{"compound": "Ti_Cu substitution at the (112)[1-10] STGB in θ-CuAl2", "system": "1.21 solute atoms per nm²", "method": "RPBE", "remark": "not checked against measurements; may include another fault beside the boundary; a lower structure may exist", "segregation energy at the most favorable site relative to the corresponding bulk CuAl2 site, negative if segregating [eV]": -1.15}
{"compound": "gas-phase dissociative electron attachment e⁻ + InHMeCl → InHMe + Cl⁻", "method": "r2SCAN-D4//ωB97X-D3(BJ)", "remark": "not checked against measurements", "reaction threshold energy from thermochemistry at 0 K [eV]": 0.66}
{"compound": "P-decorated Σ5(001) twist GB in fcc-Ir", "system": "substituting for Ir, 2.71 solute atoms per nm²", "method": "r2SCAN + Landauer transport", "remark": "this method missed its lab check on pure metals' clean boundaries; the solute changed the boundary's structure; may not be converged", "ΔRA relative to the clean boundary [fΩ m²]": 0.207, "areal resistance [fΩ m²]": 0.811, "average electron reflection coefficient [%]": 62.2, "Landauer conductance per unit cross-sectional area [×10¹⁵ S/m²]": 0.7668}
{"compound": "pristine anatase TiO2(101)", "system": "reaction Ti* + 2 Al(CH3)3(g) → [2 Al in Ti's place, with 2 CH3 adsorbed]* + Ti(CH3)4(g) at a top Ti atom (originally bonded to 5 O), 1.55 nm² cell", "method": "ωB97M-V//r2SCAN+rVV10", "remark": "not checked against measurements; a state may be metastable", "energy of reaction for the conversion [eV]": -1.59}
{"compound": "wurtzite cadmium sulphide", "space_group": "P63mc", "system": "yttrium substituting for cadmium", "method": "r2SCAN+rVV10 with HSE06 band edges", "remark": "this method missed its lab check", "highest stable charge q [e]": 1, "lowest value of q among the stable charge states [e]": 0.00}
{"compound": "the reaction AlH2(Cp)* → AlH2* + (Cp)* on Al/Co-terminated CoAl(110)", "method": "rev-vdW-DF2", "remark": "this method missed its lab check; the program warned about an electronic state", "reaction barrier measured from the adsorbed reactant [eV]": 0.64, "TS energy vs. gas-phase reactant [eV]": -3.25}
{"compound": "Mo2 cluster adsorbed on clean GaAs(110)", "system": "lowest form found, including any reaction with the surface", "method": "rev-vdW-DF2", "remark": "the same calculation in r2SCAN+rVV10 missed its lab check; it reacts with the surface, and a lower structure may well be missing", "energy released per atom when isolated adatoms aggregate into the cluster (positive if exothermic) [eV]": 0.95, "energy per atom relative to the bulk metal [eV]": 2.39, "mean adsorption energy per atom relative to free atoms (positive = exothermic) [eV]": 4.37}
{"compound": "the gas-phase dissociation Ca(allyl)2 → Ca(allyl) + allyl", "method": "B2GP-PLYP-D3(BJ)//ωB97X-D3(BJ)", "remark": "not checked against measurements", "BDE at 0 K [eV]": 2.50}
{"compound": "the gas-phase ion-pair formation e⁻ + ZnHEt → ZnH⁻ + C2H5⁺ + e⁻", "method": "CCSD(T)//ωB97X-D3(BJ)", "remark": "not checked against measurements", "reaction threshold energy from thermochemistry at 0 K [eV]": 10.24}
{"compound": "Mg-doped m-ZrO2 (P21/c), 3.12 cat% Mg, with 1.56% compensating O vacancies", "system": "clamped to the polar phase's (111) plane at +3% biaxial strain, in its own lowest orientation, one quasi-random Zr31MgO63 cell", "method": "r2SCAN+rVV10", "remark": "not checked against measurements", "average low-frequency dielectric constant at constant strain": 21.0, "static κ normal to the film at fixed strain, with the long axis about 55° and the 2-fold axis about 55° off the film normal and the normal in the obtuse angle": 20.8, "mean electronic dielectric constant": 4.92, "minimum principal value of the static relative permittivity tensor at fixed strain": 17.6, "ε_2^S (static, ε_1^S ≤ ε_2^S ≤ ε_3^S, principal values)": 21.7, "maximum principal static dielectric constant, strain-clamped": 23.6}
{"compound": "CaZn5", "space_group": "P6/mmm", "method": "RPBE", "remark": "not checked against measurements", "total Fermi surface area, summed over both spins [Å⁻²]": 25.2, "v_F (Fermi-surface average) [×10⁵ m/s]": 9.15, "density of states at the Fermi level [states/(eV atom)]": 0.359}
{"compound": "single Zr atom on freestanding 1T-PtSe2 monolayer with one Se vacancy in the top Se layer", "system": "where it lands from above", "method": "r2SCAN+rVV10", "remark": "this method missed its lab check", "Δz from the sheet mid-plane (positive upward) [Å]": 1.22}
{"compound": "NiAl", "space_group": "Pm-3m", "system": "free-standing 1.29 nm thick (100) film, 9 atomic layers, both faces Al-terminated, with 6.1 F atoms/nm² adsorbed in an ordered layer on the top face", "method": "RPBE on rescaled r2SCAN geometries", "remark": "not checked against measurements", "fluorine adsorption energy ΔE_ads per adatom (referenced to ½ F2, negative if favorable, without zero-point correction) [eV]": -4.47}
{"compound": "CH3CH adsorbed on Mo(111)", "method": "rev-vdW-DF2", "q_Bader(ads) [e]": -0.75, "ΔΦ (after minus before adsorption) at one adsorbate per 1.2 nm² [eV]": -0.13, "highest harmonic vibrational frequency of the adsorbate [cm-1]": 2934}
{"compound": "reaction AlI3(g) + 1/4 [CuCl]4(g) → Cu(s) + AlClI2(g) + 1/2 I2(g)", "method": "RPBE//rev-vdW-DF2", "remark": "this method missed its lab check, putting depositions too far uphill", "ΔE_elec of reaction [eV]": 0.05, "reaction Gibbs energy at 200 °C with all gaseous species at partial pressures of 1 bar [eV]": -0.07, "reaction Gibbs energy at 300 °C with all gaseous species at partial pressures of 1 bar [eV]": -0.10, "reaction Gibbs energy at 400 °C with all gaseous species at partial pressures of 1 bar [eV]": -0.12}
{"compound": "NMe3 adsorbed on diamond(100)-(2×1), with one H on each dimer atom", "system": "coverage 0.99 per nm², intact", "method": "r2SCAN+rVV10", "surface distortion energy [eV]": 0.00, "E(adsorbate in adsorbed geometry) − E(relaxed free adsorbate) [eV]": 0.00, "E_int between the deformed adsorbate and surface [eV]": -0.37, "nonlocal dispersion component of E_ads [eV]": -0.27}
{"compound": "amorphous-phase InGaZnO4", "system": "In atom (bonded to 6 O; to 5 O without the defect; 2.91 Å from the defect) at interstitial H (charge -1; as a hydroxyl; nearest metals Zn at 2.1 Å, Ga at 2.4 Å, In at 2.5 Å, Zn at 2.6 Å and Zn at 2.7 Å)", "method": "HSE06 on r2SCAN geometries", "remark": "such values missed their lab check, which had only other elements; a learned potential made the glass; metals trap two of the electrons, and in HSE06 such forms are almost never as stable as charge +1; includes a lasting rearrangement of the glass", "C_Q(¹¹⁵In) [MHz]": 203}
{"compound": "AlN", "space_group": "P63mc", "system": "wurtzite structure, under a constant hydrostatic pressure of 8 GPa", "method": "DFT (PBEsol)", "unit-cell parameter a [Å]": 3.079, "unit-cell edge length c [Å]": 4.914}
{"compound": "bare W(110)", "system": "reaction C4H10O3P* + H2 → BuPO3H2 + H* at a full inhibitor layer of butylphosphonic acid (bound by BuPO3H2 → PC4H10O3* + ½ H2; 5.4 per nm²), 1.48 nm² cell", "method": "RPBE//r2SCAN+rVV10", "remark": "r2SCAN+rVV10 missed its lab check on layers' densities and losses", "activation energy from the adsorbed state [eV]": 1.14, "saddle-point energy relative to the isolated reactants [eV]": 1.55, "reaction energy with the products still adsorbed, referenced to the separated reactants [eV]": 0.98, "reaction energy to the fully separated products, referenced to the separated reactants [eV]": -0.86, "reaction energy between isolated reactants and isolated products, surface annealed [eV]": -1.04, "gaseous product desorption energy [eV]": -1.84}
{"compound": "gaseous NbF5(CO)⁻", "system": "doublet, anion of: carbonylpentafluoroniobium", "method": "ωB97X-D3(BJ)", "largest angle subtended at Nb by two F atoms [deg]": 175}
{"compound": "Si(100)-(2×1), with one OH and one H on each dimer, and every OH on the same side of the row", "system": "C atom (in C5H2F6O2; bonded to 3 F and C; one of 2 alike) of reacted hexafluoroacetylacetone (enol) (inserted into a surface Si-Si bond), coverage 0.85 per nm²", "method": "r2SCAN on r2SCAN+rVV10 geometries", "remark": "other products may be lower", "atoms-in-molecules (AIM) charge on C in the ground state [e]": 1.85, "range of initial-state C 1s core-level shifts among like atoms (max − min) [eV]": 0.06}
{"compound": "SiH3SiH2(a) → SiH3(a) + SiH2(a), NiSi(111), Ni/Si termination", "method": "r2SCAN+rVV10//rev-vdW-DF2", "remark": "the same calculation in rev-vdW-DF2 missed its lab check; the saddle has no imaginary mode on a rigid slab; an earlier saddle may be higher", "reaction barrier measured from the adsorbed reactant [eV]": 0.06}
{"compound": "freestanding ZrO2 membrane with (-111) faces and 4 cation layers, derived from the monoclinic P21/c polymorph", "system": "bare", "method": "r2SCAN+rVV10", "remark": "not checked against measurements", "effective coordination number (ECN) in cation layer 1 from the surface, top and bottom averaged": 5.8, "effective coordination number (ECN) in cation layer 2 from the surface, top and bottom averaged": 6.8}
{"compound": "PF3/Ru(0001)", "method": "detailed balance with unit sticking on rev-vdW-DF2", "remark": "this method missed its lab check on binding energies", "desorption rate constant at 200 °C, log10(k/s⁻¹)": -1.8, "desorption rate constant at 300 °C, log10(k/s⁻¹)": 1.3, "desorption rate constant at 400 °C, log10(k/s⁻¹)": 3.5}
{"compound": "protolytic elimination of H2 from AlH(CH3)2 + HCOOH to form Al(HCOO)(CH3)2 in the gas phase", "method": "r2SCAN-D4//ωB97X-D3(BJ)", "remark": "the same calculation in ωB97M-V missed its lab check on activation energies; part of the path wasn't followed, so the barrier may be higher", "Δ‡H at 298 K (singlet PES, referenced to separated reactants) [kJ mol⁻¹]": -129.4}
{"compound": "amorphous indium gallium zinc oxide with an atomic ratio of In:Ga:Zn = 3:1:2", "system": "O atom (bonded to 3 In and 1 Zn; 2.91 Å from the defect) at an O vacancy (charge +2; the missing O was bonded to 2 In and 1 Zn; nearest metals Zn at 2.0 Å, In at 2.3 Å, In at 2.6 Å, Ga at 3.2 Å and Zn at 3.3 Å)", "method": "LAK on r2SCAN geometries", "remark": "such values missed their lab check; a learned potential made the glass", "¹⁷O QCC (C_Q) [MHz]": -1.96}
{"compound": "Ta(HCl)NCl3 adsorbed on the nitrogen-terminated (10-11) face of epsilon-phase TaN", "method": "rev-vdW-DF2", "remark": "some starts fell apart, so it may be short-lived", "q_Bader(ads) [e]": -1.26, "ΔΦ (after minus before adsorption) at one adsorbate per 1.12 nm² [eV]": 0.10, "highest harmonic vibrational frequency of the adsorbate [cm-1]": 2015}
{"compound": "fluorinated β-Ga2O3(010) with 11.6 F/nm²", "system": "reaction GaCl* + F* + SiCl4(g) → GaCl2* + SiFCl3(g) at a top Ga atom (originally bonded to 3 F and 2 O), 1.37 nm² cell", "method": "RPBE//r2SCAN+rVV10", "remark": "not checked against measurements; a state may be metastable; the surface is metastable, as it has a lower form", "reaction energy of ligand uptake [eV]": -0.37}
{"compound": "amorphous In-Ga-O with In:Ga = 1:5", "system": "O atom (neighbours Ga at 1.81 Å (which has 4 O), Ga at 1.85 Å (4 O), In at 2.15 Å (5 O); 2.57 Å from the defect) at interstitial H (charge 0; as H on metal; nearest metals Ga at 2.2 Å, Ga at 2.9 Å, In at 3.1 Å, Ga at 3.3 Å and Ga at 3.3 Å)", "method": "DFT (r2SCAN)", "remark": "a learned potential made the glass; the structure isn't a minimum in HSE06; this form is never the stable one in HSE06", "integrated s spin density within the atom's PAW sphere [electrons]": 0.002, "p component of the local spin magnetization in the PAW sphere [electrons]": 0.043}
{"compound": "gas-phase reaction AsH2(iBu) → AsH2 + iBu", "method": "CCSD(T)//PBE0-D3(BJ)", "bond dissociation energy at 298 K (as an enthalpy) [kJ mol⁻¹]": 256.8}
{"compound": "Zn_Nb in NbSi2(10-12) (Si-terminated, site depth 4.1 Å)", "method": "r2SCAN+rVV10 on rescaled rev-vdW-DF2 geometries", "remark": "the same calculation in rev-vdW-DF2 missed its lab check on pure metals", "Zn_Nb defect formation energy with chemical potentials from solid Zn and solid Nb [eV]": 3.92}
{"compound": "gaseous InMe2(PH3)", "system": "name: dimethyl(phosphine)indium", "method": "ωB97M-V without VV10//ωB97X-D3(BJ)", "electric dipole moment [D]": 2.94}